Crystal, Symmetry, System, Theory, Remark, Result
Al4ZrSiO10, Amm2, -, HSE06, -, E_form -3.07 eV per atom
calcium titanate-type magnesium aluminium oxide, -, "Ge_{Mg} defect, 1/6 substitution", PBEsol, -, theoretical largest spacing between adjacent energy levels near the Fermi level 3.240 eV; theoretical gap between the highest occupied and lowest unoccupied levels 3.240 eV
YPtAg, Cmcm, "(010) surface, 9.5 Å film", r²SCAN, -, average nearest-neighbor distance ⟨dNN⟩ 2.781 Å; slab thickness d between the centres of the outermost atoms 7.909 Å; minimum atomic pair distance r_min 2.734 Å
CGe6Si5Sn2, "P1, #1", "V_{Si}^{0} defect (site 5 of 5), 28 atoms per supercell, pure elements as reference", HSE06, doubtful: it includes the strain energy of another functional's geometry, energy of formation 1.25 eV
CdZn3Te4, R3m, "neutral Cd-on-Te antisite (site 4 of 4), 32-atom cell, from the pure elements", r²SCAN, -, energy of formation 3.37 eV
intermetallic Au2Cu3Al2, -, "(001) film, thickness t ≈ 13 Å (ordered-cell indices), Si substitution at the outermost Al sites", HSE06, -, density of states N(E) averaged over approximately EF ± 0.2 eV 0.337 states/eV per atom
(110)-oriented intermetallic MnPd3Al4 surface, "P4/mmm, #123", 4.2 Å slab, HSE12, doubtful: it includes the strain energy of another functional's geometry, specific surface energy 1.15 J m⁻²
bismuth sulfide (Bi5S8), "F-43m, #216", "O_{S} defect (3-fold site), 1/16 substitution", r²SCAN, "doubtful: the cells may differ in a second way, such as a distortion that only some of them made, so their differences needn't come from the stated change", density of states N(E) averaged over approximately EF ± 0.4 eV 0.208 states/eV per atom
Zr2CoNi3Si4, P-4m2, "neutral Co-on-Zr antisite, 40-atom cell, from the pure elements", r²SCAN, doubtful, energy of formation 4.12 eV
intermetallic Sc4CoPd2Zn, "R-3m, #166", "V_{Sc}^{0} defect (next to 1 Co, 4 Pd, 6 Sc and 3 Zn), periodic cell with 32 atoms", PBEsol, -, density of states N(E) averaged over approximately EF ± 0.4 eV 0.627 states/eV per atom
cadmium tin selenide (Cd4SnSe5), "C2/m, #12", "V_{Cd}^{0} defect (site 1 of 2), periodic cell with 30 atoms", MS-PBEl, -, density of states N(E) averaged over approximately EF ± 0.4 eV 0.200 states/eV per atom
cesium silver niobium selenide (Cs2AgNbSe4), "C2/c, #15", "Sb_{Se} defect, 1/16 substitution", HSE06, -, lattice parameter a 6.176 Å; unit-cell parameter b 14.93 Å; cell parameter along the c axis 26.04 Å; ⟨d⟩ from the doped site to its 2 NNs 2.710 Å; volume change per atom 1.317 %
chromium titanium niobium nitride (Cr2Ti3NbN6), "P3m1, #156", "O_{i}^{0} defect, 48 atoms per supercell, pure elements as reference", HSE06, doubtful: it includes the strain energy of another functional's geometry, energy of formation 2.48 eV
SrPdZnGa2, I-4m2, -, PBEsol, -, E_form -0.52 eV per atom
(110)-oriented intermetallic Nb2VW surface, "Fm-3m, #225", 6.7 Å slab, PBEsol, -, vacuum work function 4.76 eV
zirconium iron osmium boride (ZrFeOs2B2), "Cmmm, #65", -, PBEsol+DMFT, -, largest persistent d-electron local moment in the paramagnet 0.918 Bohr magnetons; largest instantaneous d-electron local moment 1.903 Bohr magnetons; quasiparticle mass enhancement 1.690
Sc8C3N, R-3m, "neutral Sc vacancy (next to 3 C), 24-atom cell", PBEsol, -, density of states N(E) averaged over approximately EF ± 0.4 eV 0.769 states/eV per atom
magnesium tin oxide (MgSnO2), "Ama2, #40", "(010)-oriented surface, 9.3 Å slab", r²SCAN, -, ionisation energy 4.47 eV
iron germanide (Fe13Ge3), "Pm-3m, #221", "Sb_{Fe} defect (site 4 of 4), 1/26 substitution", PBEsol, -, density of states N(E) averaged over approximately EF ± 0.4 eV 0.853 states/eV per atom; spin polarization P close to the Fermi level -11.95 %; cell spin magnetic moment 49.95 Bohr magnetons; maximum local spin moment 2.482 Bohr magnetons
CdI2-type silicon(IV) sulfide, -, "Au_{Si} defect, 1/9 substitution", r²SCAN+D3(BJ), -, substitutional energy 2.83 eV
In3Ga5P2Sb6, Pmm2, "As substituting for P (next to 2 Ga and 2 In), 1 in 4", PET-OMAD-S (machine-learned potential), -, substitutional energy -0.07 eV
CaCu2O3, Pmmn, "Sc substituting for Cu, 6.25% Sc", PBEsol, -, density of states N(E) averaged over approximately EF ± 0.4 eV 0.311 states/eV per atom
Cl2MnO2Sn2, "C2/m, #12", "sheet, 1 layer thick", LDA, not the ground state, electron affinity (EA) 4.13 eV
(010)-oriented BiGa2O8Sb surface, "Cmmm, #65", 10.0 Å slab, r²SCAN, -, specific surface energy 0.69 J m⁻²
MgTl2SiTeSe3, Cm, -, AM05, -, E_form -0.60 eV per atom
Bi6Se4S2Te3, Cm, -, LDA, doubtful: it includes the strain energy of another functional's geometry, "energy of mixing ΔE_mix (reference states: Bi2Se2Te and Bi2S2Te, both in space group R-3m) 0.259 meV atom⁻¹"
palladium gallium oxide (PdGaO2), "P6_3/mmc, #194", "V_{Ga}^{0} defect, periodic cell with 32 atoms", r²SCAN, -, mean outward displacement of first-shell atoms from the defect site 0.109 Å; largest displacement of a host atom 0.109 Å
intermetallic Ta2NbNi3Al6, "Cm, #8", "V_{Ta}^{0} defect (next to 7 Al, 5 Ni and 2 Ta), 36 atoms per supercell, pure elements as reference", PBEsol, -, energy of formation 1.64 eV
scandium gallium germanide (Sc4Ga3Ge), "Pmm2, #25", "Sc_{Ga}^{0} defect (site 1 of 3), periodic cell with 32 atoms", HSE06, -, density of states N(E) averaged over approximately EF ± 0.4 eV 0.534 states/eV per atom
ScSe (scandium monoselenide), "P6_3/mmc, #194", -, mBEEF, -, density of states N(E) averaged over approximately EF ± 0.4 eV 0.501 states/eV per atom
intermetallic Ti5NbIr6, "Immm, #71", "N_{i}^{0} defect, periodic cell with 24 atoms", PBEsol, "doubtful: the average over energy may be far from the value at the Fermi level itself, and can even change the other way", density of states N(E) averaged over approximately EF ± 0.4 eV 0.511 states/eV per atom
half-Heusler HfRhAs, F-43m, "neutral Rh interstitial, 24-atom cell", TM, -, cell spin magnetic moment 1.074 Bohr magnetons; maximum local spin moment 0.486 Bohr magnetons